Calculated properties

Calculations on a stack of amorphous SiO$_{2}$ between Ru(0001) electrodes with 1.1 extra O atoms/nm² (heterointerface 1) with PBEsol (remark: one small model of the interface; the same calculation in HSE06 failed its lab check on electron barriers) yield a p-type Schottky barrier height (Fermi level to oxide VBM) of 2.84 eV.